m-hafnium oxide, complex of strontium replacing hafnium and nitrogen replacing oxygen, charge +2, spin 1/2, on the O site with 3 Hf at a mean 2.08 Å, about C1 symmetry, nucleus: Sr with 7 O at 2.27 to 3.03 Å and 1 N at 2.99 Å, part of the defect, 2.99 Å from the atom with the most spin; DFT-HSE06; quadrupole coupling eQVzz/h of ⁸⁷Sr 135 MHz; field-gradient asymmetry η 0.74; net spin on the atom (in its Voronoi cell) 0.001 electrons
antiferrodistortive strontium titanate, iridium replacing titanium, charge +1, spin 1, about C1 symmetry, nucleus: Sr with 12 O at 2.64 to 2.87 Å, 3.4 Å from the atom with the most spin; r2SCAN on HSE06 geometries (remark: some of the distortion may be the host's own; the sign means little, as η is near 1); quadrupole coupling eQVzz/h of ⁸⁷Sr -7.76 MHz